Relaxed structures from a DFT study of a Mo vacancy near the interface of amorphous SiO2 on monolayer MoS2

They can include metastable forms and reference structures, such as a clean host or a free molecule. Learned potentials proposed many of the starting structures, and made any amorphous part.

A periodic cell (H8Mo15O86S32Si41, charge -2), relaxed in r2SCAN+rVV10:
182
Lattice="12.6898 0 0 0 10.9897 0 0 0 22.2049" pbc="T T T"
S 0.367 0.088 1.542
S 5.189 2.846 1.543
S 6.748 5.63 1.542
S 5.175 8.389 1.522
S 3.564 0.093 1.561
S 6.752 0.129 1.573
S 9.9 0.125 1.587
S 8.324 2.888 1.579
S 11.459 2.903 1.586
S 9.912 5.632 1.613
S 1.931 8.373 1.645
S 8.313 8.376 1.585
S 11.467 8.359 1.598
S 0.382 5.628 1.705
S 1.947 3.092 2.083
S 3.349 5.528 2.071
Mo 0.236 1.824 3.141
Mo 3.696 1.863 3.13
Mo 6.749 1.957 3.134
Mo 9.888 1.972 3.136
Mo 5.287 4.639 3.127
Mo 8.307 4.732 3.137
Mo 6.721 7.45 3.125
Mo 3.623 7.635 3.146
Mo 5.178 10.189 3.128
Mo 8.311 10.202 3.139
Mo 11.483 10.181 3.144
Mo 11.448 4.709 3.181
Mo 0.33 7.48 3.192
Mo 9.882 7.466 3.157
Mo 1.953 10.222 3.156
S 1.931 3.108 4.146
S 3.311 5.529 4.133
S 0.365 0.094 4.748
S 3.58 0.108 4.715
S 6.743 0.132 4.694
S 9.891 0.128 4.682
S 5.183 2.853 4.722
S 8.318 2.887 4.694
S 11.455 2.879 4.706
S 6.736 5.632 4.718
S 9.86 5.634 4.711
S 1.949 8.391 4.716
S 5.191 8.392 4.718
S 8.289 8.371 4.692
S 11.442 8.39 4.725
S 0.288 5.674 4.796
H 10.919 0.991 6.56
H 4.84 8.956 6.738
H 11.745 6.409 6.76
O 11.11 1.186 7.487
H 10.304 8.132 7.538
O 11.239 6.567 7.59
O 9.75 8.929 7.619
O 11.048 3.909 7.711
O 4.687 9.216 7.664
O 0.713 2.66 7.876
O 7.309 9.837 7.996
Si 11.766 2.515 8.077
Si 5.783 10.032 8.495
O 5.379 0.612 8.592
Si 10.995 5.288 8.551
Si 8.542 9.013 8.656
O 3.226 2.15 8.786
Si 1.673 2.333 9.149
O 9.525 5.404 9.228
O 8.02 7.559 9.163
Si 4.672 1.774 9.43
O 5.654 3.047 9.435
O 6.796 5.305 9.467
O 11.582 2.302 9.707
O 12.162 5.22 9.686
O 1.101 0.937 9.806
Si 8.171 6.097 9.778
O 5.754 9.463 10.019
O 8.97 9.778 10.021
Si 5.695 4.43 10.249
O 4.207 5.05 10.235
O 1.477 3.517 10.266
O 1.839 6.103 10.407
Si 12.312 1.089 10.483
O 11.391 10.754 10.461
Si 0.746 4.92 10.612
O 3.998 7.574 10.643
O 4.487 1.438 11.011
Si 3.335 6.165 10.997
Si 9.861 10.662 10.984
O 9.242 1.184 11.087
Si 4.721 8.912 11.101
O 8.241 6.029 11.406
O 3.563 10.016 11.379
O 6.018 4.302 11.847
O 12.607 1.483 12.037
O 10.698 5.929 11.964
Si 3.877 0.438 12.11
O 9.276 3.614 12.162
O 0.352 5.002 12.21
Si 8.748 2.089 12.331
Si 9.284 5.24 12.337
O 7.122 2.071 12.389
O 5.585 8.674 12.464
O 9.836 10.035 12.496
O 0.875 10.059 12.516
O 3.299 5.946 12.62
O 2.527 1.099 12.698
O 12.645 7.598 12.719
Si 0.991 0.648 12.902
Si 12.033 6.105 12.85
Si 6.216 3.243 13.039
O 4.951 0.083 13.283
Si 0.824 8.741 13.443
Si 5.915 9.801 13.584
O 7.448 10.275 13.58
O 9.22 1.287 13.682
O 4.814 2.743 13.687
O 2.337 8.181 13.675
Si 9.01 10.653 13.755
O 9.03 5.551 13.896
Si 2.932 6.704 14
O 7.045 3.847 14.306
O 11.576 5.95 14.406
O 0.599 0.842 14.45
O 1.769 5.951 14.874
O 4.289 6.821 14.893
O 0.196 9.233 14.873
Si 10.075 6.005 15.037
O 5.599 9.15 15.021
O 9.559 10.052 15.136
Si 4.233 2.795 15.204
O 2.983 3.783 15.22
O 9.509 7.446 15.503
Si 0.437 10.68 15.576
O 3.748 1.345 15.718
Si 6.945 3.627 15.91
Si 4.939 7.939 15.863
Si 1.972 4.775 15.979
O 5.371 3.376 16.213
Si 9.405 8.88 16.239
O 10.098 4.962 16.269
O 7.785 2.312 16.379
O 1.816 10.637 16.411
O 11.938 0.169 16.512
O 0.673 3.901 16.456
O 7.544 4.876 16.759
O 3.775 8.585 16.782
Si 2.845 0.776 16.934
O 6.087 7.361 16.87
O 7.989 9.125 17.017
O 10.647 8.911 17.247
O 2.612 5.399 17.335
Si 9.022 4.887 17.482
O 9.774 1.072 17.578
O 2.04 1.982 17.645
Si 8.538 2.07 17.812
Si 0.78 2.998 17.83
Si 11.328 0.787 17.866
Si 6.839 8.378 17.918
O 3.802 0.026 17.989
O 12.137 2.162 18.187
Si 3.998 9.412 18.166
O 9.138 3.501 18.302
O 9.34 6.139 18.414
O 5.602 9.281 18.518
O 0.153 8.492 18.609
Si 11.32 9.046 18.713
H 7.029 0.728 18.845
O 7.512 1.552 18.94
Si 2.269 5.225 18.934
O 1.164 4.019 19.025
O 11.418 10.65 19.033
O 7.613 7.815 19.206
O 2.863 8.872 19.173
O 1.665 6.579 19.526
Si 9.055 7.177 19.637
Si 1.433 8.177 19.589
H 4.047 4.06 19.703
O 10.302 8.239 19.694
O 3.603 4.906 19.78
O 8.808 6.426 21.011
O 0.926 8.727 20.996
H 9.436 6.276 21.735
H 1.394 8.606 21.845

A periodic cell (H8Mo15O86S32Si41, charge -2), relaxed in r2SCAN+rVV10:
182
Lattice="12.6898 0 0 0 10.9897 0 0 0 22.2049" pbc="T T T"
S 2.138 2.658 1.429
S 5.319 2.813 1.439
S 3.795 5.609 1.373
S 0.565 0.003 1.524
S 3.73 0.011 1.49
S 6.922 0.094 1.492
S 10.101 0.108 1.526
S 8.539 2.843 1.502
S 6.95 5.595 1.467
S 5.337 8.332 1.481
S 8.513 8.361 1.512
S 11.755 2.902 1.598
S 10.091 5.601 1.575
S 2.105 8.237 1.581
S 11.664 8.293 1.589
S 0.572 5.53 1.76
Mo 3.746 1.888 2.983
Mo 6.914 1.935 3.031
Mo 5.298 4.677 2.966
Mo 3.76 7.342 3.023
Mo 6.92 7.423 3.035
Mo 5.333 10.155 3.043
Mo 0.664 1.826 3.078
Mo 10.107 1.939 3.081
Mo 8.484 4.666 3.067
Mo 10.035 7.43 3.119
Mo 2.159 10.096 3.083
Mo 11.653 10.147 3.096
Mo 8.49 10.18 3.071
Mo 11.635 4.769 3.182
Mo 0.533 7.403 3.201
S 3.644 5.488 4.427
S 5.282 2.849 4.547
S 0.581 0.015 4.647
S 3.752 0.089 4.588
S 6.892 0.117 4.605
S 10.072 0.11 4.626
S 2.132 2.777 4.555
S 8.487 2.836 4.618
S 11.747 2.842 4.627
S 6.857 5.573 4.572
S 5.323 8.309 4.572
S 8.44 8.357 4.638
S 9.966 5.61 4.683
S 2.191 8.271 4.664
S 11.606 8.364 4.684
S 0.345 5.685 4.889
H 10.97 1.007 6.504
H 4.92 8.948 6.627
H 11.73 6.421 6.838
O 11.115 1.188 7.441
O 4.662 9.366 7.465
O 11.18 6.558 7.64
H 10.276 8.142 7.59
O 11.008 3.9 7.703
O 9.73 8.946 7.655
O 0.686 2.678 7.908
O 7.275 9.825 7.986
Si 11.744 2.513 8.072
Si 5.736 10.038 8.441
Si 10.937 5.259 8.577
O 5.362 0.613 8.65
Si 8.502 9.016 8.674
O 3.189 2.129 8.836
Si 1.633 2.317 9.178
O 9.46 5.364 9.241
O 8.003 7.549 9.163
Si 4.642 1.779 9.473
O 5.61 3.063 9.46
O 6.728 5.329 9.496
O 11.521 2.274 9.694
O 12.093 5.168 9.719
O 1.044 0.911 9.803
Si 8.122 6.091 9.795
O 5.64 9.352 9.911
O 8.889 9.785 10.049
O 1.421 3.479 10.318
Si 5.638 4.442 10.284
O 4.147 5.053 10.278
O 1.761 6.066 10.438
Si 12.254 1.065 10.476
O 11.326 10.734 10.455
Si 0.678 4.878 10.651
O 3.87 7.574 10.703
Si 3.249 6.146 11.044
Si 9.802 10.662 11.002
O 9.193 1.187 11.107
O 4.474 1.462 11.061
Si 4.65 8.906 11.075
O 8.198 6.033 11.422
O 3.531 10.048 11.352
O 5.97 4.309 11.879
O 12.546 1.456 12.031
O 10.649 5.943 11.987
Si 3.832 0.448 12.129
O 9.233 3.619 12.176
O 0.282 4.971 12.248
O 7.076 2.08 12.412
Si 8.701 2.095 12.351
Si 9.238 5.244 12.357
O 5.559 8.702 12.412
O 0.841 10.043 12.528
O 9.794 10.039 12.515
O 2.47 1.101 12.694
O 3.208 5.915 12.664
O 12.619 7.581 12.744
Si 0.938 0.636 12.903
Si 11.984 6.099 12.879
Si 6.165 3.245 13.068
O 4.879 0.066 13.316
Si 0.786 8.733 13.469
Si 5.873 9.797 13.567
O 7.397 10.3 13.558
O 9.177 1.293 13.7
O 4.762 2.745 13.718
O 2.299 8.174 13.711
Si 8.958 10.66 13.767
O 8.98 5.548 13.916
Si 2.878 6.691 14.045
O 7 3.844 14.334
O 0.544 0.838 14.449
O 11.523 5.955 14.432
O 4.259 6.8 14.902
O 0.145 9.236 14.888
O 1.73 5.969 14.96
O 5.6 9.103 14.992
Si 10.021 6.006 15.06
Si 4.18 2.804 15.238
O 9.479 10.051 15.154
O 2.929 3.792 15.258
O 9.445 7.444 15.521
Si 0.39 10.686 15.587
O 3.702 1.352 15.752
Si 6.891 3.63 15.939
Si 4.914 7.926 15.858
Si 1.942 4.782 16.054
O 5.318 3.39 16.238
O 10.05 4.965 16.294
Si 9.347 8.879 16.257
O 7.715 2.306 16.415
O 1.773 10.639 16.413
O 11.9 0.185 16.529
O 0.635 3.92 16.524
O 7.5 4.877 16.781
O 3.747 8.602 16.751
O 6.044 7.353 16.886
Si 2.792 0.778 16.961
O 7.946 9.111 17.066
O 10.607 8.918 17.241
O 2.603 5.377 17.414
Si 8.974 4.881 17.506
O 9.732 1.086 17.578
O 1.976 1.967 17.673
Si 8.487 2.066 17.836
Si 11.282 0.8 17.882
Si 0.738 3 17.89
Si 6.779 8.369 17.946
O 3.742 0.011 18.01
O 12.085 2.17 18.227
Si 3.941 9.397 18.158
O 9.091 3.497 18.325
O 9.282 6.135 18.442
O 5.538 9.264 18.536
O 0.087 8.494 18.63
Si 11.257 9.054 18.717
H 6.809 0.872 18.792
O 7.496 1.516 18.978
Si 2.23 5.216 19.009
O 11.358 10.655 19.043
O 1.126 4.008 19.09
O 2.806 8.817 19.142
O 7.529 7.793 19.249
O 1.553 6.559 19.57
Si 8.992 7.182 19.65
Si 1.369 8.163 19.595
O 10.224 8.254 19.686
O 3.599 4.872 19.781
H 3.65 4.979 20.739
O 0.911 8.754 21.006
O 8.933 6.456 21.066
H 8.12 6.266 21.549
H 1.411 8.587 21.825

A periodic cell (H8Mo15O86S32Si41, charge -2), relaxed in r2SCAN+rVV10:
182
Lattice="12.6898 0 0 0 10.9897 0 0 0 22.2049" pbc="T T T"
S 0.386 0.081 1.542
S 3.531 0.076 1.524
S 6.73 0.091 1.536
S 5.168 2.832 1.5
S 8.317 2.842 1.536
S 3.684 5.625 1.472
S 6.767 5.597 1.512
S 5.175 8.355 1.513
S 8.321 8.36 1.534
S 9.898 0.094 1.556
S 11.463 2.863 1.55
S 9.893 5.6 1.583
S 1.947 8.249 1.629
S 11.452 8.347 1.569
S 0.316 5.609 1.678
S 1.97 3.249 2.085
Mo 0.276 1.88 3.112
Mo 3.658 1.886 3.084
Mo 6.732 1.927 3.086
Mo 9.886 1.932 3.103
Mo 5.204 4.651 3.057
Mo 8.3 4.683 3.096
Mo 3.651 7.364 3.074
Mo 6.749 7.429 3.075
Mo 9.865 7.447 3.126
Mo 1.966 10.158 3.114
Mo 5.135 10.168 3.083
Mo 8.302 10.169 3.103
Mo 11.483 10.168 3.116
Mo 11.411 4.661 3.161
Mo 0.269 7.383 3.159
S 1.959 3.245 4.127
S 6.711 0.099 4.646
S 3.623 5.6 4.569
S 6.731 5.595 4.64
S 1.984 8.255 4.634
S 5.172 8.342 4.62
S 0.394 0.082 4.686
S 3.551 0.09 4.664
S 9.882 0.098 4.651
S 8.298 2.842 4.656
S 11.455 2.831 4.683
S 5.162 2.852 4.653
S 9.822 5.603 4.682
S 8.28 8.35 4.667
S 11.427 8.375 4.694
S 0.204 5.655 4.788
H 10.947 0.998 6.543
H 4.859 8.945 6.684
H 11.71 6.395 6.767
O 11.124 1.183 7.473
H 10.294 8.134 7.548
O 11.208 6.557 7.596
O 9.744 8.936 7.615
O 4.667 9.302 7.566
O 11.045 3.902 7.707
O 0.716 2.662 7.877
O 7.296 9.822 7.974
Si 11.771 2.513 8.076
Si 5.768 10.039 8.461
O 5.391 0.621 8.616
Si 10.979 5.275 8.56
Si 8.534 9.021 8.653
O 3.228 2.148 8.797
Si 1.674 2.331 9.152
O 9.511 5.385 9.239
O 8.038 7.563 9.172
Si 4.677 1.785 9.445
O 5.654 3.063 9.445
O 6.783 5.327 9.486
O 11.579 2.295 9.702
O 12.152 5.21 9.688
O 1.098 0.931 9.8
Si 8.167 6.101 9.793
O 5.716 9.415 9.961
O 8.948 9.812 10.007
O 1.469 3.509 10.272
Si 5.689 4.442 10.269
O 4.199 5.055 10.261
O 1.826 6.095 10.414
Si 12.31 1.082 10.481
O 11.382 10.752 10.456
Si 0.736 4.911 10.618
O 3.964 7.578 10.688
O 4.493 1.46 11.029
Si 3.315 6.16 11.024
Si 9.849 10.677 10.98
O 9.244 1.203 11.09
Si 4.713 8.918 11.095
O 8.242 6.039 11.42
O 3.573 10.038 11.374
O 6.022 4.312 11.864
O 12.606 1.476 12.033
O 10.7 5.95 11.97
Si 3.878 0.454 12.12
O 9.286 3.629 12.172
O 0.341 4.994 12.215
Si 8.755 2.104 12.34
O 7.13 2.086 12.405
Si 9.29 5.254 12.351
O 5.61 8.707 12.44
O 9.822 10.041 12.487
O 0.888 10.058 12.524
O 3.265 5.927 12.644
O 2.524 1.108 12.704
O 12.664 7.598 12.724
Si 0.989 0.649 12.906
Si 12.038 6.111 12.855
Si 6.226 3.256 13.06
O 4.948 0.096 13.294
Si 0.835 8.742 13.456
Si 5.92 9.818 13.582
O 7.45 10.3 13.595
O 9.236 1.297 13.684
O 4.824 2.761 13.714
O 2.346 8.178 13.694
Si 9.017 10.665 13.757
O 9.042 5.566 13.91
Si 2.932 6.698 14.027
O 7.065 3.861 14.32
O 11.589 5.958 14.41
O 0.585 0.846 14.45
O 1.788 5.966 14.939
O 4.311 6.812 14.884
O 0.201 9.239 14.881
Si 10.092 6.015 15.05
O 5.602 9.148 15.008
O 9.578 10.058 15.131
Si 4.254 2.817 15.237
O 2.994 3.792 15.259
O 9.53 7.455 15.52
Si 0.46 10.685 15.583
O 3.792 1.362 15.757
Si 6.965 3.648 15.927
Si 4.955 7.933 15.855
Si 2.002 4.788 16.041
O 5.392 3.414 16.23
Si 9.414 8.896 16.242
O 10.126 4.968 16.277
O 7.788 2.321 16.395
O 1.864 10.635 16.372
O 0.699 3.922 16.518
O 11.994 0.173 16.556
O 7.58 4.891 16.771
O 3.787 8.569 16.776
Si 2.867 0.773 16.947
O 6.11 7.361 16.854
O 7.992 9.141 17.008
O 10.646 8.939 17.261
O 2.658 5.396 17.397
Si 9.056 4.888 17.495
O 9.809 1.094 17.552
O 2.036 1.955 17.659
Si 8.562 2.072 17.815
Si 11.352 0.806 17.889
Si 0.809 3 17.881
Si 6.851 8.38 17.908
O 3.804 0.001 18.005
O 12.153 2.178 18.232
Si 4.002 9.387 18.166
O 9.168 3.5 18.31
O 9.385 6.134 18.433
O 5.606 9.259 18.52
O 0.157 8.523 18.615
Si 11.32 9.069 18.726
H 6.911 0.845 18.774
O 7.571 1.517 18.955
Si 2.293 5.235 18.991
O 1.21 4.006 19.08
O 11.41 10.67 19.06
O 7.633 7.811 19.188
O 2.871 8.826 19.169
O 1.598 6.569 19.556
Si 9.071 7.183 19.636
Si 1.425 8.175 19.596
O 10.314 8.248 19.707
O 3.665 4.907 19.764
H 3.745 5.084 20.709
O 8.8 6.454 21.02
O 0.943 8.752 21.004
H 9.446 6.252 21.714
H 1.403 8.57 21.845

A periodic cell (H8Mo15O86S32Si41, charge -2), relaxed in r2SCAN+rVV10:
182
Lattice="12.6898 0 0 0 10.9897 0 0 0 22.2049" pbc="T T T"
S 1.918 2.576 1.261
S 0.285 10.919 1.434
S 3.569 10.913 1.414
S 6.708 0.064 1.54
S 5.077 2.807 1.515
S 3.606 5.548 1.482
S 6.74 5.557 1.534
S 5.146 8.271 1.53
S 9.852 0.064 1.559
S 8.284 2.793 1.557
S 11.483 2.826 1.553
S 0.279 5.554 1.595
S 9.842 5.562 1.591
S 1.925 8.19 1.551
S 8.285 8.323 1.559
S 11.412 8.273 1.564
Mo 3.429 1.696 2.939
Mo 0.44 1.695 2.96
S 1.941 3.596 3.018
Mo 1.934 10.077 3.019
Mo 6.67 1.884 3.089
Mo 9.884 1.888 3.104
Mo 8.267 4.623 3.118
Mo 5.12 4.689 3.057
Mo 11.438 4.697 3.122
Mo 3.536 7.348 3.072
Mo 0.318 7.372 3.125
Mo 6.722 7.375 3.1
Mo 9.835 7.396 3.137
Mo 5.119 10.113 3.069
Mo 8.269 10.139 3.121
Mo 11.436 10.11 3.095
S 4.941 2.789 4.549
S 0.417 0.025 4.621
S 3.461 0.035 4.597
S 11.62 2.782 4.571
S 3.556 5.533 4.605
S 1.952 8.264 4.621
S 5.107 8.281 4.615
S 6.659 0.073 4.656
S 9.873 0.067 4.659
S 8.268 2.783 4.665
S 6.688 5.541 4.657
S 9.825 5.548 4.681
S 0.26 5.578 4.731
S 8.257 8.312 4.689
S 11.437 8.313 4.678
H 10.998 1.048 6.476
H 4.855 9.117 6.59
H 11.728 6.396 6.801
O 4.677 9.739 7.315
O 11.195 1.178 7.41
O 11.226 6.543 7.628
H 10.328 8.212 7.565
O 11.083 3.885 7.685
O 9.793 9.018 7.651
O 0.766 2.652 7.899
O 7.304 9.824 7.971
Si 11.819 2.499 8.056
Si 5.773 10.086 8.423
Si 10.994 5.24 8.565
Si 8.553 9.051 8.661
O 5.506 0.632 8.873
O 3.261 2.09 8.863
O 8.121 7.566 9.146
Si 1.699 2.288 9.181
O 9.522 5.342 9.239
O 5.633 3.149 9.462
O 6.799 5.377 9.499
Si 4.711 1.837 9.554
O 11.591 2.258 9.675
O 12.146 5.14 9.71
O 5.583 9.163 9.747
O 1.101 0.884 9.798
Si 8.206 6.112 9.789
O 8.899 9.842 10.036
O 1.48 3.454 10.315
Si 5.698 4.519 10.299
O 4.237 5.192 10.291
O 1.796 6.043 10.44
O 11.363 10.728 10.443
Si 12.309 1.046 10.465
Si 0.725 4.849 10.65
O 3.749 7.679 10.872
Si 4.673 8.96 11.037
Si 9.837 10.691 10.991
O 9.256 1.226 11.105
Si 3.259 6.183 11.091
O 4.521 1.644 11.161
O 3.663 10.204 11.27
O 8.275 6.066 11.416
O 6.026 4.358 11.894
O 12.599 1.437 12.02
O 10.723 5.984 11.979
Si 3.905 0.544 12.161
O 9.315 3.656 12.176
O 0.324 4.944 12.246
O 5.665 8.813 12.321
O 7.149 2.131 12.423
Si 8.774 2.136 12.353
Si 9.316 5.281 12.353
O 0.941 10.039 12.536
O 9.827 10.062 12.5
O 2.517 1.129 12.736
O 3.208 5.87 12.697
O 0.039 7.572 12.736
Si 0.99 0.637 12.909
Si 12.061 6.104 12.871
Si 6.233 3.293 13.082
O 4.932 0.108 13.344
Si 0.875 8.73 13.477
Si 5.941 9.841 13.544
O 7.457 10.361 13.591
O 9.26 1.329 13.697
O 2.382 8.169 13.742
O 4.84 2.788 13.755
Si 9.027 10.698 13.767
O 9.056 5.587 13.912
Si 2.93 6.673 14.074
O 7.074 3.893 14.345
O 0.556 0.837 14.444
O 11.599 5.975 14.425
O 4.332 6.765 14.896
O 5.656 9.075 14.925
O 0.215 9.232 14.889
O 1.786 5.979 15.015
Si 10.1 6.032 15.058
O 9.579 10.078 15.139
Si 4.273 2.839 15.28
O 3.015 3.817 15.318
O 9.531 7.471 15.526
Si 0.462 10.683 15.586
O 3.805 1.383 15.792
Si 4.99 7.914 15.824
Si 6.987 3.662 15.95
Si 2.011 4.795 16.107
Si 9.41 8.912 16.245
O 5.418 3.423 16.27
O 10.139 4.982 16.282
O 7.818 2.332 16.399
O 1.874 10.651 16.362
O 12.004 0.166 16.572
O 0.71 3.919 16.567
O 3.829 8.599 16.717
O 7.601 4.898 16.804
O 6.13 7.354 16.845
Si 2.873 0.777 16.966
O 7.984 9.158 17.002
O 10.633 8.95 17.273
Si 9.084 4.888 17.512
O 2.66 5.393 17.472
O 9.816 1.075 17.572
O 2.041 1.946 17.698
Si 8.582 2.074 17.822
Si 11.361 0.793 17.906
Si 0.813 2.989 17.924
Si 6.86 8.375 17.903
O 3.802 10.976 18.017
Si 4.013 9.371 18.137
O 12.155 2.166 18.258
O 9.207 3.494 18.314
O 9.421 6.123 18.46
O 5.609 9.241 18.517
O 0.156 8.5 18.585
Si 11.328 9.061 18.73
H 6.922 0.863 18.784
O 7.577 1.541 18.96
O 1.202 3.988 19.134
Si 2.276 5.225 19.063
O 2.877 8.766 19.106
O 11.43 10.658 19.076
O 7.653 7.806 19.174
O 1.563 6.557 19.613
Si 9.085 7.183 19.646
Si 1.422 8.168 19.574
O 10.33 8.245 19.721
O 3.638 4.905 19.856
H 3.694 5.058 20.808
O 8.791 6.473 21.036
O 0.964 8.826 20.955
H 9.435 6.255 21.726
H 1.394 8.607 21.804

A periodic cell (H8Mo15O86S32Si41, charge -1, net moment 1 μB), relaxed in r2SCAN+rVV10:
182
Lattice="12.6898 0 0 0 10.9897 0 0 0 22.2049" pbc="T T T"
S 0.775 0.01 1.444
S 3.982 0.042 1.424
S 7.162 0.112 1.427
S 10.318 0.071 1.437
S 2.349 2.688 1.422
S 8.729 2.835 1.446
S 11.905 2.795 1.439
S 5.514 2.859 1.437
S 4.081 5.647 1.413
S 7.198 5.587 1.442
S 10.352 5.564 1.445
S 11.904 8.286 1.435
S 5.628 8.356 1.425
S 2.425 8.295 1.455
S 8.782 8.335 1.452
S 1.192 5.337 2.032
Mo 0.787 1.827 2.997
Mo 3.915 1.872 2.966
Mo 7.127 1.935 2.988
Mo 10.311 1.894 3.002
Mo 11.825 4.591 3.018
Mo 5.577 4.724 2.976
Mo 8.755 4.665 3.008
Mo 4.051 7.435 2.986
Mo 7.198 7.421 2.989
Mo 10.355 7.386 3.016
Mo 0.802 7.497 3.021
Mo 2.399 10.123 2.995
Mo 11.879 10.108 3.008
Mo 5.596 10.174 2.982
Mo 8.737 10.167 2.996
S 1.155 5.362 4.075
S 3.984 0.069 4.529
S 2.358 2.697 4.534
S 5.496 2.863 4.515
S 4.064 5.644 4.523
S 7.175 5.589 4.547
S 5.625 8.355 4.531
S 0.788 0.012 4.557
S 7.148 0.114 4.552
S 10.3 0.066 4.552
S 8.715 2.824 4.555
S 11.91 2.786 4.558
S 10.334 5.566 4.596
S 2.437 8.31 4.566
S 8.758 8.331 4.555
S 11.908 8.301 4.607
H 4.977 8.985 6.607
H 10.896 6.375 6.778
O 11.343 1.223 7.144
H 10.605 0.632 7.316
O 4.676 9.604 7.285
O 10.931 3.86 7.69
O 10.999 6.521 7.732
H 10.335 8.383 7.773
O 9.742 9.151 7.804
O 0.656 2.721 7.938
Si 11.724 2.495 8.045
O 7.241 9.836 8.055
Si 5.682 10.064 8.447
Si 10.798 5.176 8.635
O 5.334 0.616 8.799
Si 8.457 9.041 8.775
O 3.125 2.107 8.906
O 8.076 7.507 9.118
Si 1.566 2.303 9.223
O 9.315 5.194 9.297
O 5.52 3.12 9.477
O 6.599 5.41 9.523
Si 4.587 1.812 9.557
O 11.4 2.191 9.631
O 0.943 0.882 9.778
O 11.971 5.11 9.75
Si 8.044 6.066 9.816
O 5.483 9.184 9.791
O 8.748 9.753 10.201
Si 5.53 4.496 10.315
O 4.043 5.11 10.301
O 1.307 3.436 10.377
O 11.21 10.696 10.444
Si 12.155 1.019 10.46
O 1.629 6.03 10.457
Si 0.559 4.84 10.696
O 3.645 7.626 10.788
Si 4.532 8.917 11.046
Si 3.107 6.157 11.086
Si 9.717 10.655 11.088
O 9.127 1.189 11.161
O 4.426 1.562 11.154
O 3.503 10.144 11.282
O 8.113 6.048 11.44
O 5.868 4.343 11.905
O 12.447 1.427 12.007
O 10.56 5.976 12.007
Si 3.767 0.491 12.16
O 9.164 3.636 12.197
O 0.163 4.947 12.286
O 5.493 8.746 12.347
O 6.994 2.115 12.421
Si 8.619 2.119 12.389
Si 9.156 5.262 12.38
O 0.773 10.037 12.529
O 9.771 10.073 12.607
O 2.377 1.112 12.693
O 3.076 5.897 12.698
O 12.56 7.574 12.762
Si 0.849 0.633 12.898
Si 11.894 6.107 12.908
Si 6.072 3.268 13.087
O 4.78 0.054 13.354
Si 0.713 8.738 13.486
Si 5.809 9.797 13.544
O 7.324 10.328 13.519
O 4.675 2.76 13.746
O 2.227 8.186 13.736
O 9.078 1.327 13.75
Si 8.871 10.693 13.82
O 8.889 5.565 13.935
Si 2.784 6.696 14.077
O 0.445 0.848 14.438
O 6.91 3.861 14.353
O 11.43 5.973 14.458
O 4.174 6.789 14.918
O 5.588 9.045 14.944
O 0.062 9.253 14.896
O 1.626 5.991 14.993
Si 9.927 6.021 15.083
O 9.345 10.082 15.218
Si 4.091 2.826 15.265
O 2.846 3.821 15.291
O 9.352 7.46 15.538
Si 0.294 10.708 15.589
O 3.607 1.373 15.771
Si 4.856 7.925 15.848
Si 6.803 3.65 15.958
Si 1.845 4.802 16.081
O 5.232 3.406 16.267
O 9.957 4.97 16.308
Si 9.248 8.883 16.295
O 7.623 2.33 16.449
O 1.669 10.672 16.43
O 11.798 0.21 16.524
O 0.547 3.931 16.555
O 3.696 8.667 16.699
O 7.407 4.9 16.8
O 5.954 7.354 16.909
Si 2.702 0.796 16.981
O 7.864 9.092 17.126
O 10.531 8.921 17.252
O 2.496 5.414 17.442
Si 8.883 4.894 17.519
O 9.656 1.098 17.628
O 1.905 1.991 17.709
Si 11.208 0.805 17.898
Si 8.403 2.066 17.859
Si 0.657 3.01 17.918
O 3.649 0.022 18.029
Si 6.681 8.363 17.986
Si 3.864 9.408 18.137
O 12.012 2.171 18.258
O 8.981 3.514 18.352
O 9.203 6.151 18.448
O 5.433 9.241 18.573
O 12.674 8.442 18.669
Si 11.171 9.052 18.729
O 7.463 1.348 18.954
Si 2.147 5.223 19.032
O 11.31 10.65 19.049
H 6.545 1.6 19.065
O 1.037 4.021 19.122
O 2.72 8.79 19.088
O 7.421 7.763 19.291
Si 1.3 8.161 19.593
O 1.496 6.555 19.657
Si 8.906 7.191 19.657
O 10.123 8.279 19.705
O 3.531 4.844 19.77
H 3.608 4.958 20.724
O 0.902 8.814 21.004
O 8.889 6.465 21.082
H 8.072 6.157 21.49
H 1.538 8.788 21.733
